Simulation summary

formula, symmetry, case, theory, cell volume per atom [A^3/atom]
PtSe₃TeZr, "Cm, monoclinic", under an applied pressure of 0.5 GPa, rev-vdW-DF2, 24.7
La₄NiPt₃Sn₂, "Cm, monoclinic", -, r2SCAN meta-GGA, 24.7